GGA-PBE predicts that PbCdSe₂ [No. 156] (remark: doubtful) has an electron effective mass of 0.37 m₀.

GGA-PBE gives WMo₂CrN₄ [No. 156] (remark: doubtful) a volume of 9.7 Å3/atom.

GGA-PBEsol predicts that a sheet of MnP2GeSe6 has an electron affinity of 4.44 eV.

RPBE gives hexagonal Na₃Sb (+0.8% biaxial strain parallel to (0001)) a strain-induced change in total energy of 0.201 meV per atom and a mean in-plane stress σ∥ (positive = tensile) of 0.395 GPa.

GGA-PBEsol predicts that ordered CdS₀.₅Se₀.₅ [No. 115] (uniaxial [100] strain of -2%) has a strain-induced change in total energy of 2.259 meV per atom and a stress along the uniaxial loading direction (positive for tension) of -1.006 GPa.

MACE-MPA-0 (machine-learned potential) gives TiCo2Cu [P3m1] a formation energy from the elements of 0.05 eV/atom.

r²SCAN predicts that AlI3O9 [P63] (on the lattice of GaI3O9) has a theoretical band-gap energy of 3.87 eV.

GGA-PBE predicts that L21 VNi₂Sn (remark: doubtful) has a density of states N(E) averaged over approximately EF ± 0.2 eV of 1.242 states/eV per atom, a near-EF spin polarization of 48.42 % and a highest spin moment of any atom of 0.692 Bohr magnetons.